a tunnelling model on HSE06 + SOC run on Al impurity occupying Si site 2 in atomic plane 1 of an amorphous Ti0.50(Si,Ge)0.50 contact to Si0.5Ge0.5 (sample 9, neighbouring atoms: 1 Ti, 2 Ge and 2 Si) finished: log10 of the contact resistivity in Ω cm² = -8.89